## tetragonal In1 Ni2 Sn1 (space group P4/mmm)
HSE results
lowest optical phonon at the zone centre (negative if imaginary): 56.72 cm⁻¹

## tetragonal PbCl4 (lead tetrachloride) (space group I-42m), at 3 GPa
PBEsol+D3(BJ) results
lowest optical phonon at the zone centre (negative if imaginary): 48.40 cm⁻¹